Computed values

AgIrCo2 in P4/mmm was studied in PBEsol, where its formation energy from the elements equals 0.39 eV per atom.
TiMo2SnS8 in C2/m was studied in BLYP (remark: doubtful: it includes the strain energy of another functional's geometry), where its formation energy from the elements equals -0.70 eV per atom.
Within r2SCAN, GeTi2O6 in C222 (remark: doubtful: it includes the strain energy of another functional's geometry) is found to have a formation energy from the elements of -2.70 eV per atom.
Sn5SbAs6 in Cm was studied in rev-vdW-DF2 (remark: doubtful: it includes the strain energy of another functional's geometry), where its formation energy from the elements equals 0.00 eV per atom.